At the r²SCAN level, YRuGa5 (P4/mmm, #123) shows a ρλ along the worst axis of 19.2 ×10⁻¹⁶ Ω m².